Calculated properties

Calculations on the dissociation of adsorbed cyclo[C(CH3)(SiI)CHCHCHCH] into adsorbed MeCp and SiI on the Si-terminated (011) surface of PtSi (lattice parameters b < a < c) with rev-vdW-DF2 (remark: this method missed its lab check; the saddle is mainly another motion than the bond's breaking; further bonds break past the saddle) yield an activation barrier from the adsorbed reactant of 0.90 eV.